First-principles data

| Compound | Case | Method | Remark | Energy of the transition state relative to the gas-phase reactant [eV] |
|---|---|---|---|---|
| elementary step N<sub>2</sub>O* → NO* + N* on C<sub>2</sub>H<sub>5</sub>-covered Ru(0001) with 4.9 preadsorbed C<sub>2</sub>H<sub>5</sub> per nm² | surface cell area 1.02 nm² | r²SCAN+rVV10//rev-vdW-DF2 | the same calculation in rev-vdW-DF2 missed its lab check on clean surfaces' barriers; the layer has a lower arrangement that the search missed; the layer rearranges into a higher form than its reference, and a lower one may exist; the search may have missed a lower arrangement of the layer; any barrier to entering the layer is left out | -1.33 |